DFT results

Experimentally, unstrained SrCu2O2 (tetragonal, I41/amd) has an optical gap of 3.3 eV (direct, approximate).
Task: estimate the HSE result for SrCu2O2 (I41/amd) (ε_biax = +1.5% in the (001) plane).
Answer: calculated bandgap energy 3.32 eV

Q: What does HISS give for Mg2Cd (C2/c)?
A: The calculated bandgap energy is 0.00 eV.